Calculated properties

When tetragonal Ni5Fe2Nb (space group I4/mmm) (in the unit cell of CrFe2Ni5) is calculated with PBEsol, the elastic constant C13 is 237.9 GPa, the elastic constant C33 is 392.2 GPa, the elastic constant C44 is 168.1 GPa, the highest spin moment of any atom is 2.164 μB, the Poisson's ratio (Hill) is 0.325 and the polycrystalline longitudinal sound velocity is 6.675 km s⁻¹.

We ran GAM on CdZn4Se5 (space group I4/mmm) and found that its DOS within ~0.2 eV of E_F is 0.307 states/eV per atom.

We ran r2SCAN on hexagonal Fe6TiGe4Si2 (space group P6/mmm) (-1.5% uniaxial deformation along [1-100]) (remark: doubtful: this method may have relaxed the cell to another structure than the given one) and found that its volume per atom is 13.0 A^3/atom.

We ran optB88-vdW on cubic CdPo (space group F-43m) (remark: without LO-TO splitting) and found that its highest phonon wavenumber at q = 0 (without LO–TO splitting) is 115 cm^-1.

We ran r2SCAN on hexagonal ordered CaCuAs0.5Sb0.5 (space group P-6m2) and found that its volume per atom is 21.7 A^3/atom.

We ran GW (G0W0 from r2SCAN) on monoclinic CdCuTlS2 (space group P2/c) and found that its calculated min. direct gap is 2.478 eV.

When Rh3Tl4 (space group R-3m) is calculated with PBEsol, the volume per atom is 19.4 A^3/atom.

When tetragonal AuCs5O2Se (space group P4/mmm) is calculated with MACE-MPA-0 (machine-learned potential), the formation energy from the elements is -1.08 eV/atom.